DFT results

## clean Ge(001)-(2×1), reaction PH3(g) → PH2* + H* (dissociative adsorption) at the two atoms of one dimer (bare Ge and bare Ge), 2.56 nm² simulation cell
RPBE//r2SCAN+rVV10 results
remark: not checked against measurements
adsorption energy before reaction (negative if bound): -0.40 eV
reaction energy (from the separated reactants to the product): -0.84 eV

## otherwise H-terminated Si(001)-(2×1), reaction AsH3(g) → AsH2* + H* (dissociative adsorption; AsH2 goes to the Si atom and H to the Ge atom) at the two atoms of one dimer (bare Si and bare Ge), 2.36 nm² simulation cell
HSE06-D3(BJ)//r2SCAN+rVV10 results
remark: not checked against measurements
adsorption energy before reaction (negative if bound): -1.07 eV
reaction energy (from the separated reactants to the product): -2.36 eV